crystal & system & theory & remark & result \\
\hline
Si on Al's site near the interface of Al2O3 on Si(001) & 7.1 Å into the amorphous Al2O3 from interface 2, the lower (001) face of Si against Al2O3, at a site bonded to 5 O, Fermi level at the VBM of Si, against Si and fcc Al & r²SCAN & one site in one model; includes a wider rearrangement of the stack; not converged with the cell's size; not checked against measurements & formation energy of the +1 charge state 1.06 eV \\
ZrCl2 adsorbate on D0₂₃-type ZrAl3(110), Al termination & - & optB88-vdW//rev-vdW-DF2 & the same calculation in rev-vdW-DF2 missed its lab check & energy of formation from Zr(s), HCl(g) and H2(g) -4.11 eV \\
AlH(CH3) on Al-terminated Al3Ti(110) with 10.0 Cl atoms per nm² preadsorbed & simulation cell of 1.4 nm² in the surface plane & r2SCAN+rVV10//rev-vdW-DF2 & the same calculation in rev-vdW-DF2 missed its lab check on clean surfaces; the surface itself rearranges; the layer rearranges into a lower form than its reference; an adsorbed state may be short-lived; may include a further rebuilding of the surface & ΔE_form with Al(s) and CH4(g) as reference states 0.30 eV \\
interstitial H atom close to the interface of amorphous Al2O3 with single-layer WSe2 & 0.4 Å into the monolayer WSe2 from interface 2, bonded to 1 O at charge +1, bonded to 1 Al at charge -1, Fermi level at the VBM of monolayer WSe2, against H2 molecules & HSE06+D3(BJ) & one site in one model; a charge may be bound only by the small cell; not checked against measurements & formation energy of the 0 charge state 1.85 eV \\
C2 adsorbed on Ir(100) & - & RPBE//rev-vdW-DF2 & the same calculation in rev-vdW-DF2 missed its lab check & energy of formation from CH4(g) and H2(g) 3.65 eV \\
a Si vacancy near the interface of SiO2 on Si0.5Ge0.5(001) strained to Si & 4.9 Å into the Si0.5Ge0.5 from interface 1, at a site bonded to 2 Ge + 2 Si, Fermi level at the VBM of Si0.5Ge0.5, against Si & HSE06 & one site in one model; a nearby site is lower; a lower state of another sort isn't counted; not checked against measurements & formation energy of the -1 charge state 3.45 eV; formation energy of the -2 charge state 3.91 eV \\
near-interfacial O vacancy in the HfO2/GaAs(001) heterostructure (Ga-terminated substrate) & 4.4 Å into the amorphous HfO2 from interface 2, the lower cation-terminated (001) face of GaAs against HfO2, at a site bonded to 3 Hf, Fermi level at the VBM of GaAs, against O2 molecules & HSE06 & one site in one model; not checked against measurements & formation energy of the +1 charge state 4.62 eV; formation energy of the 0 charge state 6.37 eV \\
interstitial H defect in the near-interface region of an amorphous Al2O3/bixbyite In2O3(001) stack & 2.1 Å into the bixbyite In2O3 from interface 1, bonded to 1 O at charge +1, bonded to 1 In at charge -1, Fermi level at the VBM of bixbyite In2O3, against H2 molecules & r²SCAN & one site in one model; not checked against measurements & formation energy of the 0 charge state 2.39 eV \\
Y_Hf defect near the interface between amorphous HfO2 and the amorphous InGaZn4O7 beneath it & 0.7 Å from interface 1 into the amorphous HfO2 layer, 5 O neighbours, Fermi level at the valence-band maximum of amorphous InGaZn4O7, elemental references hcp Y and hcp Hf & r²SCAN & one site in one model; not checked against measurements & formation energy of the +1 charge state 1.30 eV; formation energy of the 0 charge state 1.91 eV; formation energy of the -1 charge state 2.70 eV \\
CH adsorbed on Al/Cu-terminated η2-CuAl(001) (axes b < c < a) & - & RPBE//rev-vdW-DF2 & the same calculation in rev-vdW-DF2 missed its lab check & energy of formation from CH4(g) and H2(g) 1.68 eV \\
atomic H adsorbed on Ni/Si-terminated NiSi(111) precovered with 1.3 iPr-amd per nm² & 1.54 nm² cell, iPr-amd: N,N'-diisopropylacetamidinate & r2SCAN+rVV10//rev-vdW-DF2 & the same calculation in rev-vdW-DF2 missed its lab check on clean surfaces & formation energy w.r.t. H2 gas -0.72 eV \\
CH2CH2I adsorbed on Ru(0001) precovered with 4.9 C2H5 per nm² & 1.02 nm² cell & rev-vdW-DF2 & this method missed its lab check on clean surfaces; an adsorbed state may be short-lived; the layer has a lower arrangement that the search missed; the search may have missed a lower arrangement of the layer & ΔEf (vs. CH4(g), HI(g), H2(g)) 1.36 eV \\
O interstitial in 3:1:2 (In:Ga:Zn) amorphous In-Ga-Zn oxide & at a site where it rests at charge 0 as a peroxide ion, with O bonded to Ga at 1.86 Å, In at 2.27 Å, and O bonded to Zn at 2.02 Å, In at 2.32 Å, Fermi level at the conduction band minimum, against ½O2 & HSE06 & a learned potential made the glass; not checked against measurements, and a related check on crystals missed; one site in one model & energy required to form the defect in charge state -2 -0.45 eV \\
Ga_Si near the interface of the SiO2-capped polar faces of Al0.25Ga0.75N & 3.7 Å into the amorphous SiO2 from interface 1, the metal face, (0001), of Al0.25Ga0.75N against SiO2, at a site bonded to 4 O, Fermi level at the VBM of Al0.25Ga0.75N, against α-Ga and Si & HISS & one site in one model; a hybrid's energy for a metal is a doubtful reference; not checked against measurements & formation energy of the -1 charge state 6.48 eV \\
Ge_Si defect near the interface between amorphous SiO2 and the amorphous InGaZnO4 beneath it & 2.4 Å into the amorphous SiO2 from interface 2, at a site bonded to 4 O, Fermi level at the VBM of amorphous InGaZnO4, against Ge and Si & HISS & one site in one model; not checked against measurements & formation energy of the 0 charge state 3.86 eV \\
CH3C(C)(CH2)NH2(ads) on Pt(111) & - & RPBE//rev-vdW-DF2 & the same calculation in rev-vdW-DF2 missed its lab check & ΔEf (vs. CH4(g), NH3(g), H2(g)) 5.21 eV \\